Simulation summary

- wurtzite HgTe (P63mc), on the lattice of CdTe: MACE-MPA-0 (machine-learned potential) bulk modulus 36 GPa [lab value: unstrained HgTe (zincblende, F-43m): bulk modulus = 47.5 GPa (low-temperature limit)]
- SrO (Fm-3m), on the lattice of BaO: revPBE+D3(BJ) bulk modulus 26 GPa [lab value: unstrained SrO (rocksalt, Fm-3m): bulk modulus = 88 GPa (adiabatic)]
- ZrHfSi₂ (P2₁/m): PET-OMat-S (machine-learned potential) bulk modulus 144 GPa
- Hg₂Mg₃S₄Se (R3m): PET-MAD-S 1.6 (machine-learned potential) bulk modulus 54 GPa